Compound  Space group  System  Method  Bulk modulus [GPa]
Mg₂SiAl₂  P2/m, No. 10  -  HSE06  65
TaSbRh₆  P4/mmm, No. 123  (1,1) superlattice  HSE06  262
Nb₂MgC  R3̄m, No. 166  -  PET-MAD-S 1.6 (machine-learned potential)  149
AlGa₃Ba  I4mm, No. 107  -  MACE-MPA-0 (machine-learned potential)  48
Cd₂MgCaSrBaSb₂As₂  Cm, No. 8  (1,1) superlattice  MACE-MPA-0 (machine-learned potential)  39
PtNiTi₆  F4₁32, No. 210  (2,2) superlattice  EAM (force field)  119
InGaAs2  P3m1  2 + 2 superlattice  MACE-MPA-0+D3(BJ) (machine-learned potential)  59
PrLaS₂Cl₂  P4mm, No. 99  (1,1) superlattice  PET-OMat-S (machine-learned potential)  69